First-principles data

According to r²SCAN, ScRu₂Ga (P4/mmm) has a mean Bader charge (Sc) of 1.51 e, a mean Bader charge (Ru) of -0.94 e and a mean Bader charge (Ga) of 0.37 e. According to r²SCAN, Ca₃Pd₃Cu₂ (Cmcm) has a mean Bader charge (Ca) of 1.37 e, a mean Bader charge (Pd) of -1.13 e and a mean Bader charge (Cu) of -0.36 e. According to r2SCAN+rVV10, C19H13ClO (Pc) has a mean Bader charge (C) of 0.03 e, a mean Bader charge (H) of 0.07 e, a mean Bader charge (O) of -1.20 e and a mean Bader charge (Cl) of -0.27 e. According to r²SCAN, A15 Mo₃Al (Pm3̄n) has a mean Bader charge (Mo) of -0.36 e and a mean Bader charge (Al) of 1.09 e. According to r²SCAN, NiNb₃Se₆ (P6₃22) has a mean Bader charge (Ni) of 0.64 e, a mean Bader charge (Nb) of 1.42 e and a mean Bader charge (Se) of -0.82 e. According to r²SCAN, Nb₂CAs MAX phase (P6₃/mmc) has a mean Bader charge (Nb) of 1.49 e, a mean Bader charge (C) of -1.87 e and a mean Bader charge (As) of -1.12 e. According to r²SCAN, Ba2Pt4ZnIn3 (P-4m2) has a mean Bader charge (Ba) of 1.33 e, a mean Bader charge (Pt) of -1.17 e, a mean Bader charge (Zn) of 0.33 e and a mean Bader charge (In) of 0.55 e. At the r²SCAN level, Ag₂Ga₅ (C2/m) shows a mean Bader charge (Ag) of -0.24 e and a mean Bader charge (Ga) of 0.09 e. At the r2SCAN+rVV10 level, K₂PI₅ (I4mm) shows a mean Bader charge (K) of 0.87 e, a mean Bader charge (P) of 0.41 e and a mean Bader charge (I) of -0.43 e. According to r2SCAN+rVV10, PbSn₃Se₄ (Cmmm) has a mean Bader charge (Pb) of 0.91 e, a mean Bader charge (Sn) of 0.92 e and a mean Bader charge (Se) of -0.92 e. According to r²SCAN, Rh₂CrSb (I4/mmm) has a mean Bader charge (Rh) of -0.62 e, a mean Bader charge (Cr) of 0.91 e and a mean Bader charge (Sb) of 0.34 e. At the r²SCAN level, ScFe₁₀Si₂ (Immm) shows a mean Bader charge (Sc) of 1.58 e, a mean Bader charge (Fe) of -0.06 e and a mean Bader charge (Si) of -0.52 e.